First-principles data

With PBEsol, we obtain for an anatase-phase TiO2/SnO2 superlattice with (001) interfaces (1 and 1 cation planes in turn, stress-free, space group I-4m2, the ideal anatase cell's axes a ≤ b) (remark: the same calculation in r2SCAN+rVV10 missed its lab check) a fractional soft-mode contribution to ε_ion along a of 0.72 and a b-axis soft-mode contribution normalized to the b-axis ionic dielectric constant of 0.72.
With LDA, we obtain for perovskite SrTiO3 ((110) film clamped to the lattice of CaRuO3, space group Imma, pseudocubic axes a ≤ b) (remark: the same calculation in r2SCAN+rVV10 missed its lab check; functionals disagree on whether it's polar; r2SCAN+rVV10 missed a lab check of how strain shifts anatase's soft mode; omits the quantum motion that keeps real SrTiO3 non-polar) a fractional soft-mode contribution to ε_ion along a of 0.50 and a b-axis soft-mode contribution normalized to the b-axis ionic dielectric constant of 0.50.